Computed values

vacuum-separated HfO$_{2}$ (100) slab containing 6 cation layers and constructed from the monoclinic structure (space group P21/c), O → NH substitution, 2 per 27 Å² on each side; LDA on r2SCAN+rVV10 geometries (remark: not checked against measurements); surface energy (mean of both faces, relative to the crystal and free NH3 and H2O at 0 K): 2.86 J/m²; energy relative to the bulk monoclinic (P21/c) phase and free NH3 and H2O at 0 K: 810.1 meV per cation; energy change from the bare film (per O replaced by NH, taking up NH3 and giving off H2O, negative if favorable): 0.703 eV
gaseous Me-amd, name: the neutral radical of the N,N'-dimethylacetamidinato ligand; ωB97M-V//ωB97X-D3(BJ) (remark: not checked against measurements); vertical ionization energy: 8.99 eV; adiabatic ionization energy (the cation is rearranged): 8.18 eV; vertical electron affinity: 1.47 eV; anion vertical detachment energy: 1.80 eV
gallium nitride (GaN), N–N complex (N$_\text{i}$–N$_\text{i}$), charge +2, Cs symmetry, local vibrational mode: the 2nd highest of 8 found about its light atoms, shared by the defect's N and N; HSE06 at r2SCAN's lattice (remark: the defect has a further local mode, which wasn't calculated); harmonic wavenumber: 1364 cm-1
Cr–Xe pair (neutral atoms, isolated), lowest state found, positive when the dipole vector (− to +) points toward Xe; scalar-relativistic r2SCAN; dipole moment (0.7 Å apart): -5.16 D; dipole moment (0.8 Å apart): -2.44 D; dipole moment (0.9 Å apart): -0.28 D; dipole moment (1 Å apart): 0.71 D; dipole moment (1.1 Å apart): 0.54 D; dipole moment (1.2 Å apart): 0.25 D
an extra Cu atom in silicon-rich hydrogenated amorphous silicon nitride (SiN:H) with 13% H, Fermi level at mid-gap; DD-PBE0 on r2SCAN geometries (remark: not checked against measurements; the glass is a bond-switching model); most stable charge state: 1 e
OH-terminated anatase TiO$_{2}$(001) with 4.7 terminal OH groups per nm², reaction OH* + EtSH → SEt* + H2O (surface group's replacement), 1.28 nm² simulation cell; transition-state theory on rev-vdW-DF2//r2SCAN+rVV10 (remark: not checked against measurements; the barrier may be largely the molecule's release from another site; the products lie above the transition state); log10 of the rate constant of crossing the barrier in s⁻¹ (from the adsorbed state, 300 °C): 6.2; log10 of the rate constant of crossing the barrier in s⁻¹ (from the adsorbed state, 400 °C): 7.2
clean (111) surface of copper, reaction HfI4 → HfI3* + I* at a full inhibitor layer of ethanol (bound by EtOH → C2H5O* + ½ H2; 4.7 per nm²), 1.48 nm² periodic slab model; r2SCAN+rVV10 (remark: not checked against measurements; a product has no bond to the surface, and might desorb; includes a rearrangement of the surface; the inhibitors move aside, over an unknown barrier); reaction energy (from the separated reactants to the adsorbed products): -2.35 eV
β-Ga2O3 in C2/m, vacancy of Ga next to a vacancy of O, charge 0, spin 1/2, on the Ga site with 4 O at a mean 1.84 Å and the O site with 3 Ga at a mean 1.91 Å, about Cs symmetry, nucleus: Ga with 6 O at 1.91 to 2.14 Å, 1.98 Å from the atom with the most spin, mean of 2 alike; DD-PBE0 on HSE06 geometries (remark: the isotropic part lacks core polarization); isotropic ⁶⁹Ga hyperfine coupling a: -84.7 MHz; axial ⁶⁹Ga hyperfine coupling b (A∥ = a + 2b): -0.82 MHz